First-principles data

| Crystal | Space group | Method | Remark | Energy of mixing from SrZrO3 and CaZrO3 in the Pnma structure [meV/atom] |
|---|---|---|---|---|
| SrCaZr2O6 | Pmn21 | hybrid DFT (HSE06) | doubtful: it includes the strain energy of another functional's geometry | 7.823 |